Calculated properties

HSE predicts that vanadium (V, which isn't a vacancy) on Sb's site in stibnite Sb2S3 (space group Pnma) (on the 4c site with 5 S neighbours at a mean 2.70 Å) has a V–S nearest-neighbour bond length for charge -1 of 2.42 Å, a distance of the V atom from the lattice site, charge -1 of 0.25 Å, a V–S nearest-neighbour bond length for charge -3 of 2.47 Å and a distance of the V atom from the lattice site, charge -3 of 0.25 Å.